Task: estimate the optB88-vdW result for rhombohedral Ag1 Al2 Cu3 Ir2 (space group No. 160) (-2% (0001) biaxial strain).
Answer: average DOS within approximately ±0.2 eV of the Fermi level 0.437 states/eV per atom

Q: What does vdW-DF-cx give for monoclinic Ag9 Zn2 (space group No. 12) (remark: doubtful: it includes the strain energy of another functional's geometry)?
A: The heat of formation is 0.0 eV atom⁻¹.

Q: What does DFT (r2SCAN) give for Ti3InN (space group Pm-3m) (+2% biaxial strain in the (001) plane, other dimensions held)?
A: The E(ε) − E(0) is 9.663 meV per atom and the average in-plane stress (tensile positive) is 5.430 GPa.

Q: What does BEEF-vdW give for trigonal Hf3 P4 Sc1 (space group No. 156)?
A: The average DOS within approximately ±0.2 eV of the Fermi level is 0.330 states/eV per atom.

Task: estimate the DFT (r2SCAN) result for monoclinic Ag1 Cu1 Ga2 Ta4 (space group No. 6).
Answer: crystallographic density Dx 12.96 g/cm^3, nearest-neighbor distance averaged over all atoms 2.697 angstrom, length of lattice vector a 4.369 angstrom, b 3.490 angstrom, c lattice constant 8.703 angstrom and lattice parameter β (conventional cell) 92.85 °

Task: estimate the MS-B86bl result for L12 TiIr3 (space group Pm-3m) (at 6 GPa).
Answer: average DOS within approximately ±0.2 eV of the Fermi level 0.641 states/eV per atom and average Fermi velocity 4.962 10⁵ m/s

Task: estimate the DFT (LDA) result for tetragonal Hf1 Mg2 Pb1 (space group No. 123) (shear strain of +4.5% between the [100] and [001] directions).
Answer: average DOS within approximately ±0.2 eV of the Fermi level 0.442 states/eV per atom, average Fermi velocity 5.933 10⁵ m/s, E(ε) − E(0) 6.937 meV per atom and σ_shear 2.366 GPa

Q: What does DFT (r2SCAN) give for monoclinic ordered LaZn0.25Cd0.5Hg0.25Si (space group No. 5) (under 3 GPa)?
A: The average DOS within approximately ±0.4 eV of the Fermi level is 0.545 states/eV per atom.